First-principles data

Calculations on B on Si's site next to interstitial Fe in diamond cubic Si (Fd-3m) (charge 0, spin 3/2, about C3v symmetry, nucleus: Si with 4 Si at 2.36 to 2.47 Å and 1 Fe at 2.41 Å, 2.41 Å from the atom with the most spin, mean of 3 alike) with DD-PBE0 on HSE06 geometries (remark: the isotropic part lacks core polarization) yield a ²⁹Si isotropic hyperfine coupling constant of -2.29 MHz and an axial component b of the ²⁹Si hyperfine tensor (A∥ = a + 2b) of -2.05 MHz.